DFT results

Calculations on a La dopant on a vanadium site (La_V) in zircon-type ScVO₄ (x_La = 25%) with r2SCAN meta-GGA yield an average nearest-neighbor distance at the 4-coordinate dopant site of 2.371 angstrom and a change in average atomic volume of 11.39 %.
Calculations on a (010) film of CrIrNi (about 8 Å thick (on the ordered crystal's own axes)) with DFT-LDA yield a workfunction of 5.36 eV.
Calculations on a (100) slab of Pd₇AlGe₂ (space group No. 139) (film 4.0 angstroms in thickness) with DFT-LDA yield a DOS within ~0.2 eV of EF of 0.500 states/eV per atom.
With mBEEF, we obtain for ZrTiN₂ (space group No. 164) (remark: doubtful: it includes the strain energy of another functional's geometry) a heat of formation of -1.79 eV/atom.